Computed values

Formula, Symmetry, Case, Method, Remark, Formation energy [eV atom⁻¹]
WPd2Au2, No. 8, -, MACE-MPA-0 (machine-learned potential), -, 0.1
Ti6SiC2F6, No. 162, -, DFT-LDA, doubtful: it includes the strain energy of another functional's geometry, -2.3
La3Ag2Al4, No. 12, -, DFT (r2SCAN), -, -0.5
Zr2TaGe2, No. 127, -, AM05, doubtful: it includes the strain energy of another functional's geometry, -0.8
Cu2GeSeTe2, No. 44, -, DFT (r2SCAN), -, -0.2
Cs2AlH5, No. 123, -, RPA@r2SCAN, -, -0.3
MgAl2SnO6, No. 146, -, DFT-LDA, -, -2.9
Sc2RuZn2, No. 139, -, BEEF-vdW, doubtful: it includes the strain energy of another functional's geometry, -0.4
Hf2SnSe5Te, No. 8, "2D form, layer count 1", r2SCAN+D3(BJ), -, -1.0
CaLa2RhO6, R-3, -, DFT (r2SCAN), -, -2.8
Ta5Nb2Co6, No. 166, -, MACE-MPA-0 (machine-learned potential), -, -0.3
Li2CaAg2P2, No. 166, -, hybrid DFT (HSE06), doubtful: it includes the strain energy of another functional's geometry, -0.7
NbV3O10, P1, -, DFT (PBEsol), doubtful: it relaxed to a cell whose proportions differ from the given one's by over 8%, -2.4
HfTa2SiGe, No. 26, -, DFT (PBEsol), -, -0.6
NaAg3S2, Fd-3m, -, MACE-MPA-0 (machine-learned potential), -, -0.4
Be2SnSiP4, No. 82, -, DFT (PBEsol), -, -0.3